Calculated properties

Calculations on LuP3O9 in Cc, no. 9 with r²SCAN yield a Lu root mean square displacement (1D RMSD) at 0 K of 0.033 Å, a P root mean square displacement (1D RMSD) at 0 K of 0.042 Å and an O root mean square displacement (1D RMSD) at 0 K of 0.064 Å.
Calculations on HgCdS2 in Pna2_1, no. 33 with r2SCAN+rVV10 yield a Hg root mean square displacement (1D RMSD) at 0 K of 0.048 Å, a Cd root mean square displacement (1D RMSD) at 0 K of 0.048 Å and a S root mean square displacement (1D RMSD) at 0 K of 0.054 Å.
With r²SCAN, we obtain for Dion–Jacobson layered perovskite CsBiNb2O7 a Cs root mean square displacement (1D RMSD) at 0 K of 0.047 Å, a Bi root mean square displacement (1D RMSD) at 0 K of 0.033 Å, a Nb root mean square displacement (1D RMSD) at 0 K of 0.033 Å and an O root mean square displacement (1D RMSD) at 0 K of 0.061 Å.
Calculations on HgCd2Se2S in Cmc2_1, no. 36 with r2SCAN+rVV10 yield a Hg root mean square displacement (1D RMSD) at 0 K of 0.048 Å, a Cd root mean square displacement (1D RMSD) at 0 K of 0.049 Å, a Se root mean square displacement (1D RMSD) at 0 K of 0.047 Å and a S root mean square displacement (1D RMSD) at 0 K of 0.054 Å.
Calculations on Mn3FeO8 in P6_3mc, no. 186 with r2SCAN+U yield a Mn root mean square displacement (1D RMSD) at 0 K of 0.035 Å, a Fe root mean square displacement (1D RMSD) at 0 K of 0.037 Å and an O root mean square displacement (1D RMSD) at 0 K of 0.051 Å.
With r²SCAN, we obtain for Ga2GeSe in I-42d, no. 122 a Ga root mean square displacement (1D RMSD) at 0 K of 0.046 Å, a Ge root mean square displacement (1D RMSD) at 0 K of 0.042 Å and a Se root mean square displacement (1D RMSD) at 0 K of 0.042 Å.
With r2SCAN+rVV10, we obtain for Se2S in P21 a Se root mean square displacement (1D RMSD) at 0 K of 0.051 Å and a S root mean square displacement (1D RMSD) at 0 K of 0.061 Å.
Calculations on In2Te3 in Imm2, no. 44 with r2SCAN+rVV10 yield an In root mean square displacement (1D RMSD) at 0 K of 0.045 Å and a Te root mean square displacement (1D RMSD) at 0 K of 0.045 Å.
Calculations on MgSnAsP in Cc, no. 9 with r2SCAN+rVV10 yield a Mg root mean square displacement (1D RMSD) at 0 K of 0.061 Å, a Sn root mean square displacement (1D RMSD) at 0 K of 0.039 Å, an As root mean square displacement (1D RMSD) at 0 K of 0.044 Å and a P root mean square displacement (1D RMSD) at 0 K of 0.052 Å.
With r²SCAN, we obtain for TeO3 in P6_322, no. 182 a Te root mean square displacement (1D RMSD) at 0 K of 0.026 Å and an O root mean square displacement (1D RMSD) at 0 K of 0.052 Å.
Calculations on KVP2S7 in C2, no. 5 with r²SCAN yield a K root mean square displacement (1D RMSD) at 0 K of 0.089 Å, a V root mean square displacement (1D RMSD) at 0 K of 0.049 Å, a P root mean square displacement (1D RMSD) at 0 K of 0.050 Å and a S root mean square displacement (1D RMSD) at 0 K of 0.060 Å.
With r2SCAN+rVV10, we obtain for AgSn2As3 in Cc, no. 9 an Ag root mean square displacement (1D RMSD) at 0 K of 0.050 Å, a Sn root mean square displacement (1D RMSD) at 0 K of 0.041 Å and an As root mean square displacement (1D RMSD) at 0 K of 0.045 Å.